DFT results

| crystal | symmetry | case | functional | remark | resistivity of a 5 nm wide square wire at 295 K [μΩ·cm] | resistivity of a 10 nm wide square wire at 295 K [μΩ·cm] | resistivity of a 20 nm wide square wire at 295 K [μΩ·cm] |
|---|---|---|---|---|---|---|---|
| elemental rhodium (Rh) | - | (111)-oriented single crystal, current direction [10-1], completely diffuse boundary scattering at the surfaces | r2SCAN + a Boltzmann size-effect model | not checked against measurements | 9.97 | 7.26 | 5.85 |
| Heusler Ni2HfAl | Fm-3m, #225 | (110)-oriented single crystal, current direction [1-10], completely diffuse boundary scattering at the surfaces | r2SCAN + a Boltzmann size-effect model | not checked against measurements; its bulk resistivity comes from a calculation that missed its lab check | 59.2 | 48.2 | 43.1 |